First-principles data

At the HSE06 level, a neutral Pr vacancy in Sr2PrSbO6 [P21/c] (40-atom cell) shows a calculated HOMO-LUMO energy gap ΔEHL of 2.994 eV, a cell spin magnetic moment of 3 μB and a largest atomic spin magnetic moment of 1.090 μB.

According to HSE06, Sn2Ge2Si3 [Cm] has a calculated HOMO-LUMO energy gap ΔEHL of 0.000 eV.

At the AM05 level, substitutional P on the O site in tetragonal zircon bismuth vanadate (1 in 24) shows a calculated HOMO-LUMO energy gap ΔEHL of 0.720 eV.

At the HSE06 level, substitutional Si on the P site (site 5 of 5) in In4Al2P5Sb [P1] (1 in 10) shows a calculated HOMO-LUMO energy gap ΔEHL of 0.000 eV.